Simulation summary

a 3-layer stack of GaSe in AbbA CaaC AccA stacking (stacking listed bottom to top, anions in uppercase) was studied in optB86b-vdW (remark: not checked against measurements), where its distance between neighboring atomic planes at the interface of layers 1 and 2 from the bottom equals 3.214 angstrom and its distance between neighboring atomic planes at the interface of layers 2 and 3 from the bottom equals 3.244 angstrom.
P21/c Hf<sub>0.5</sub>Zr<sub>0.5</sub>O<sub>2</sub> with 6.25% of the cations replaced by Ga, charge-balanced by O vacancies at 1.56% site concentration (zero external stress, random alloy modelled by one Hf<sub>15</sub>Zr<sub>15</sub>Ga<sub>2</sub>O<sub>63</sub> SQS) was studied in HSE06 on r2SCAN+rVV10 geometries (remark: not checked against measurements), where its energy relative to the polar o-phase (Pca2_1) equals -62.0 meV per formula unit.
Within a collision-limit estimate on r2SCAN-D4//PBE0-D3(BJ), the gas-phase reaction TiCl3(NSi2H6) → TiCl3 + NSi2H6 (NSi2H6: disilylamido) (remark: not checked against measurements) is found to have a log10 k<sub>∞</sub> (s⁻¹), upper bound, 200 °C of -21.0, a log10 k<sub>∞</sub> (s⁻¹), upper bound, 300 °C of -14.0 and a log10 k<sub>∞</sub> (s⁻¹), upper bound, 400 °C of -9.0.
a free-standing (-111) film of 5 cation layers cut from monoclinic (P21/c) HfO2 (at +3% biaxial strain, bare) was studied in one-shot HSE06 on r2SCAN+rVV10 orbitals and geometries (remark: this method missed its lab check; the k-mesh can miss a band edge), where its ionisation energy from the bulk band edge (mean of both faces) equals 7.83 eV.
Within r2SCAN+rVV10, Sc-doped wurtzite GaN with Sc on 45.8% of cation sites (zero stress, single Ga<sub>26</sub>Sc<sub>22</sub>N<sub>48</sub> SQS, homogeneous polarization switching via the nonpolar h-BN-like phase) is found to have a spontaneous polarization P<sub>s</sub> (half the switched charge along c) of 107.4 μC/cm2, an average anion displacement relative to the cations of 1.102 angstrom and an effective charge per anion over the polarisation reversal path of -3.06 e.
An O atom (bonded to 1 H at 0.96 Å, 1 Si at 1.67 Å and 1 Zr at 2.32 Å; bonded to the added H; 0.9 Å into the amorphous SiO2 from the interface) at interstitial H (charge +1; 1.4 Å into the amorphous SiO2 from the interface) in a stack of orthorhombic Hf<sub>0.5</sub>Zr<sub>0.5</sub>O<sub>2</sub>(100)/amorphous SiO<sub>2</sub> stack was studied in HSE06 ΔSCF (remark: atoms' shifts narrowly missed their lab check; one small model of the interface; the alloy is an ordered stand-in), where its E<sub>B</sub>(O 1s, with defect) − E<sub>B</sub>(O 1s, same atom without defect) equals 3.41 eV.
A C atom (in C2H6N; bonded to 3 H and N; one of 2 alike) of the adsorbed product of the step SiMe3(NMe2) → SiMe3* + NMe2* on TiN(100) (clean surface) (surface coverage 0.86 nm⁻²) was studied in RPBE ΔSCF on r2SCAN+rVV10 geometries (remark: its lab check passed, but had no case like this; the product may have lower forms; the hole is probably overscreened in this small cell), where its C 1s core-electron binding energy (CEBE) from E<sub>F</sub> on a scale anchored to one measured line equals 286.16 eV.
Within DFT-LDA, wurtzite Ga0.75Sc0.25N with Al on 50% of the cation sites (stress-free, one quasi-random Al24Sc12Ga12N48 cell, single domain) (remark: the same calculation in r2SCAN+rVV10 missed its lab check) is found to have a piezoelectric strain constant d<sub>33</sub> of 14.7 pm/V, a piezoelectric strain constant d<sub>31</sub> of -5.6 pm/V, a piezoelectric strain constant d<sub>15</sub> of -3.3 pm/V and an effective piezoelectric coefficient d33,f of a clamped film along c of 8.78 pm/V.
gaseous HCN (name: hydrogen cyanide) was studied in binary-encounter-Bethe (BEB) theory on Hartree-Fock orbitals with an ωB97M-V threshold (remark: not checked against measurements), where its total cross section for ionization by electron impact at 200 eV equals 2.80 Å², its total cross section for ionization by electron impact at 500 eV equals 1.70 Å² and its total cross section for ionization by electron impact at 1000 eV equals 1.04 Å².
O atoms dispersed at random in the lattice interstices of Al<sub>3</sub>Sc in Pm-3m (concentration of 5.8 per 100 host sites, no thermal vibrations, isotropic average) was studied in PBEsol + Kubo-Greenwood (remark: not checked against measurements), where its ρ<sub>0</sub> equals 84.9 μΩ cm and its ratio of residual resistivity ρ<sub>0</sub> to defect content equals 15 μΩ cm per % of sites.
An ordered monolayer of the alkyne C14H26 (R-C≡CH → RCC* + ½ H2, R = dodecyl) on adsorbate-free Cu(111) surface (4.55 molecules/nm², 1 per cell) was studied in rev-vdW-DF2 (remark: this kind of calculation missed its lab check; such tilts were far too large), where its chain tilt with respect to the substrate normal equals 40 degrees.
Within B2GP-PLYP-D3(BJ)//ωB97X-D3(BJ), the gas-phase dissociative electron attachment e⁻ + FeH2(CO)2 → FeH(CO)2⁻ + H (remark: not checked against measurements) is found to have a thermodynamic energy threshold E<sub>thr</sub> at 0 K of 1.12 eV.
ZrO<sub>2</sub>:Mg (Pca2₁, 3.12% cation-site substitution, 1.56% of O sites vacant for charge balance) ((001) epitaxial film, -2% biaxial strain, alloy modeled by one Zr<sub>31</sub>MgO<sub>63</sub> SQS) was studied in r2SCAN+rVV10, where its mean Bader charge on Mg atoms equals 1.77 e, its mean Bader charge on Zr atoms equals 2.68 e and its mean Bader charge on O atoms equals -1.35 e.
the gas-phase reaction Zr(CF3)(NMe2)3 → Zr(NMe2)3 + CF3 was studied in ωB97M(2)//PBE0-D3(BJ) (remark: not checked against measurements), where its BDE at 298 K equals 342.7 kJ/mol.
Nb on the Mg site in MgO in Fm-3m (q = +3) was studied in r2SCAN meta-GGA, where its Nb displacement from the ideal lattice site equals 0.00 angstrom.
the elementary step CH<sub>3</sub>CH* + * → CH<sub>3</sub>C* + H* on Ni(111) was studied in rev-vdW-DF2 (remark: this method missed its lab check), where its activation energy (E<sub>a</sub>) relative to the adsorbed reactant state equals 0.15 eV.
the reaction Al(N(CH3)2)(acac)* → Al(N(CH3)2)* + acac* on Al-terminated RuAl(100) (acac: acetylacetonate) was studied in harmonic transition-state theory on RPBE//rev-vdW-DF2, where its lg(k<sub>fwd</sub>/s⁻¹) at 200 °C equals -3.5, its lg(k<sub>fwd</sub>/s⁻¹) at 300 °C equals -0.5, its lg(k<sub>fwd</sub>/s⁻¹) at 400 °C equals 1.6 and its log10 of the reverse rate coefficient in s⁻¹ per surface site at 300 °C, for unit coverages of the reacting species equals 8.3.
Within HSE06 on r2SCAN+rVV10 geometries, a freestanding Hf<sub>0.5</sub>Zr<sub>0.5</sub>O<sub>2</sub> membrane with (-101) faces and 8 cation layers, derived from the monoclinic P21/c polymorph (layer-by-layer Hf/Zr alternation, 1 O-to-NH substitution(s) per surface in a 35 Å² cell) (remark: not checked against measurements; sensitive to the arrangement of H; the k-mesh can miss a band edge) is found to have an ionization energy averaged over both surfaces of 6.21 eV, a χ (mean of both faces) of 1.50 eV and a calculated band gap (counting any surface states) of 4.7 eV.
interstitial F at the (110) twin boundary in MnP-type NiSi (one solute atom per 0.68 nm²) was studied in DFT (PBEsol) (remark: not checked against measurements; the fracture surfaces are metastable), where its Δ(2γ_int) per solute atom in the Rice-Wang model, solute at its most stable site on either fracture surface (negative = embrittling) equals -4.11 eV.
Within DD-PBE0 on HSE06 geometries, Ge on the Si site adjacent to As on the Si site in low quartz (SiO<sub>2</sub>) (charge 0, spin 1/2, about C1 symmetry, nucleus: Si with 4 O at 1.61 to 1.62 Å, 3.18 Å from the atom with the most spin) (remark: this charge is never the stable one; the isotropic part lacks core polarization) is found to have an isotropic HFCC of ²⁹Si of -18.3 MHz and a silicon-29 dipolar hyperfine coupling constant (A∥ − A<sub>iso</sub>)/2 of -1.32 MHz.
Within binary-encounter-Bethe (BEB) theory on Hartree-Fock orbitals with an ωB97M-V threshold, gaseous TiOF (name: fluorooxotitanium) (remark: not checked against measurements; its ionization threshold is unsure; Hartree-Fock's electronic state may differ from DFT's) is found to have a total cross section for ionization by electron impact at 70 eV of 5.94 Å², a total cross section for ionization by electron impact at 100 eV of 6.14 Å², a total cross section for ionization by electron impact at 200 eV of 5.40 Å², a total cross section for ionization by electron impact at 500 eV of 3.47 Å² and a total cross section for ionization by electron impact at 1000 eV of 2.18 Å².
Within r2SCAN+rVV10, one Cu atom on free-standing pristine monolayer MoS<sub>2</sub> in the 1H phase, under 6% biaxial tension (as adsorbed) (remark: this method missed its lab check) is found to have a distance of the atom from the monolayer mid-plane of 2.57 angstrom.
Within HISS, an O vacancy near the interface of amorphous SiO2 on amorphous InGaZnO4 (3.1 Å into the amorphous InGaZnO4 from interface 2) (remark: one site in one model; a metastable level in HSE06; the glass itself may hold the carrier; a lower structure may be missing; the same calculation in HSE06 missed its lab check) is found to have an E<sub>t</sub> − E<sub>v</sub> (+2/+1), a-InGaZnO<sub>4</sub> of 3.05 eV.
A surface Ga atom (bonded to 5 O; 4.1 Å below the adsorbate-free surface's top heavy atom) beside reacted GaMe3 (split into C2H6Ga (on O) and CH3 (on Ga)) on bare amorphous InGaZnO<sub>4</sub> substrate (surface coverage 0.86 nm⁻²) was studied in r2SCAN+rVV10 (remark: one small patch, and a learned potential made the glass; other products may be lower), where its Ga-O bond length (min) equals 1.87 angstrom and its maximum bond distance r<sub>max</sub>(Ga–O) equals 2.08 angstrom.
Within HSE06//r2SCAN+rVV10, hydroxylated bixbyite In<sub>2</sub>O<sub>3</sub>(111) (3.4 bridging OH nm⁻²) after exchange of 3.4 OH nm⁻² for Cl (1.78 nm² surface cell) is found to have an E<sub>HOMO</sub> of the slab (vs. vacuum level) of -8.20 eV and a lowest empty electronic level of the slab, measured from vacuum of -5.34 eV.
Within HSE06 on r2SCAN geometries, an In atom (bonded to 5 O at 2.07 to 2.25 Å) in a-InGaZnO (In:Ga:Zn = 2:2:1) (undefected host, quenched structure no. 1) (remark: such values missed their lab check, which had only other elements; a learned potential made the glass) is found to have a quadrupole coupling constant C_Q of ¹¹⁵In of 327 MHz.
Se on O's site in ZrO2 in P42/nmc (in the growth that favours it most, with chemical potentials relative to the elements of -1.51 eV for Se and -4.72 eV for O) was studied in r2SCAN with HSE06 band edges (remark: not checked against measurements), where its ΔE<sub>f</sub>(q = +4) with the Fermi energy at the VBM equals -5.49 eV, its ΔE<sub>f</sub>(q = +3) with the Fermi energy at the VBM equals -3.05 eV, its ΔE<sub>f</sub>(q = +2) with the Fermi energy at the VBM equals -1.48 eV, its ΔE<sub>f</sub>(q = +1) with the Fermi energy at the VBM equals 2.10 eV, its ΔE<sub>f</sub>(q = 0) with the Fermi energy at the VBM equals 3.92 eV and its ΔE<sub>f</sub>(q = -1) with the Fermi energy at the VBM equals 9.18 eV.
The reaction H(g) → H(surface) on germanium (100) surface, initially bare with p(2×2) buckled dimers, with 3.1 × 10¹⁴ H atoms/cm² adsorbed (1.28 nm² surface cell) was studied in r2SCAN+rVV10 (remark: this method missed its lab check on metals), where its avg. reaction energy, zero to current coverage equals -2.96 eV.
Within CCSD(T)//PBE0-D3(BJ), the gas-phase reaction YCl3(OMe2) → YCl3 + Me2O (remark: not checked against measurements) is found to have a BDE at 298 K of 142.5 kJ/mol.
the splitting of surface-bound Zn(C<sub>2</sub>H<sub>5</sub>) into one zinc adatom and adsorbed C<sub>2</sub>H<sub>5</sub> on the (0001) face of ruthenium was studied in r2SCAN+rVV10//rev-vdW-DF2 (remark: this method puts whole depositions too far uphill), where its reaction energy at infinite separation of the adsorbed species equals -0.46 eV.
Within vdW-DF2, HexSH adsorbed on bare β-Mo2N(001) (coverage 0.69 per nm², intact) (remark: the same calculation in r2SCAN+rVV10 missed its lab check; the surface is metastable, as it has a lower form; at best metastable, as a reacted form is lower in r2SCAN+rVV10) is found to have a binding energy to the surface (negative if bound) of -1.18 eV.
the gas-phase dissociation VCp⁻ → V + Cp⁻ was studied in ωB97M-V//ωB97X-D3(BJ) (remark: not checked against measurements; a ground state's spin is unsure), where its dissociation energy (T = 0 K) equals 2.00 eV.